With r2SCAN, we obtain for InGeF7 (space group P21) a rms displacement along one axis at 0 K (In) of 0.034 Å, a rms displacement along one axis at 0 K (Ge) of 0.035 Å and a rms displacement along one axis at 0 K (F) of 0.062 Å.

Calculations on YB (space group R-3m) with r2SCAN yield a plasma energy of 4.2 eV, a root mean square Fermi speed of 0.35 ×10⁶ m/s, a states of both spins at Fermi level of 0.95 per eV per atom, an electron phonon coupling lambda of 0.65, a transport electron phonon coupling of 0.76 and a phonon energy below which half of the transport coupling lies of 19 meV.

Calculations on orthorhombic TiOF2 (titanium oxydifluoride) (space group #20) with r²SCAN+rVV10 yield an isochoric specific heat at 298 K of 0.760 J/(g K).

Calculations on p-type conduction in tetragonal Sc2Cu2Ba3O5S2 (space group #139) with HSE06+SOC yield a highest power factor over relaxation time (300 K) of 10 ×10¹⁰ W/(m K² s), a highest power factor over relaxation time (600 K) of 19 ×10¹⁰ W/(m K² s) and a highest power factor over relaxation time (900 K) of 27 ×10¹⁰ W/(m K² s).